According to DFT-PBEsol, a (110)-oriented tetragonal MnCo₃ surface (P4/mmm) (3.9 Å film) has an electronic DOS in a window of about ±0.2 eV centered on the Fermi energy of 0.853 states/eV per atom, a spin polarization P close to the Fermi level of -37.63 % and a largest on-site spin moment of 3.328 μB.
According to rev-vdW-DF2, a (010)-oriented monoclinic PtSeTe surface (Cm) (5.9 Å film) has a calculated VBM–CBM gap of 0.00 eV.
At the DFT-PBEsol level, Cuᵢ× in trigonal Ga₂AlPAs₂ (P3m1) (24-atom cell) (remark: doubtful) shows a net μ_spin per cell of 0.230 μB and a largest on-site spin moment of 0.024 μB.
At the DFT-PBEsol level, Ta5Nb2C7 (C2/m) shows an electronic DOS in a window of about ±0.4 eV centered on the Fermi energy of 0.329 states/eV per atom.
At the hybrid DFT (HSE06) level, a (112̄0)-oriented rhombohedral Al₂CTe surface (R3m) (5.4 Å film) (remark: doubtful: the step to a band edge, which was taken from another method's bands, may not hold here) shows a calculated VBM–CBM gap of 0.81 eV.
According to PBE+D3(BJ), monoclinic ZrSnS₂Se₂ (P2/m) has a mean interlayer spacing ⟨d⟩ of 5.857 Å.
According to hybrid DFT (HSE06), Cs(Rb) in vacancy-ordered double perovskite rubidium hexabromostannate(IV) (1 in 8) (remark: doubtful) has a calculated max. energy gap near EF of 2.393 eV.
According to DFT-PBE, Cd2SeTe (P3m1) (remark: doubtful: it includes the strain energy of another functional's geometry) has an enthalpy of formation of -0.58 eV per atom.
According to PBE+D3(BJ), a neutral Mo vacancy (site 1 of 2) in WMo2S6 (Cm) (27-atom cell) has an average outward breathing displacement of the defect's nearest neighbours of -0.012 Å and a largest host-atom relaxation distance of 0.093 Å.
According to DFT (r2SCAN), orthorhombic ordered Sn₀.₅Si₀.₂₅Ge₀.₂₅O₂ (Immm) has a conduction-band effective mass of 0.25 m0.
As measured, TiO2 (rutile, P42/mnm) has a mean surface energy of 2.2 J/m² (anhydrous surface). According to DFT (r2SCAN), the (10-11) surface of TiO2 (P6222) (7.8 Å film) (remark: doubtful: it includes the strain energy of another functional's geometry) has a γ_surf of 0.31 J/m^2.
According to DFT (LDA), a (001)-oriented orthorhombic CoRu surface (Cmcm) (11.7 Å film) has a WF of 5.18 eV.
At the DFT (r2SCAN) level, S(Te)× in a sheet of ordered Hf₀.₅Zr₀.₅S₁.₅Te₀.₅ (36-atom cell) shows a thickness t measured between outermost atomic centres of 3.355 Å, an average outward breathing displacement of the defect's nearest neighbours of -0.027 Å and a largest host-atom relaxation distance of 0.072 Å.
At the DFT-PBEsol level, a (110)-oriented tetragonal ordered Ba₀.₅Sr₀.₅O surface (P4/mmm) (10.7 Å film) shows a γ_surf of 0.37 J/m^2.
According to PW91, hexagonal LaPrZn₆Si₄ (P6/mmm) (remark: doubtful: the run may have ended in a false, metastable or unconverged electronic or spin state) has a magnetic moment per atom of 0.23 μB/atom.
According to vdW-DF-cx, a (101̄1)-cut slab of CaZn₂Sb₂ (about 14 Å thick, with Sn for the outermost Zn) has an electron affinity χ of 3.13 eV.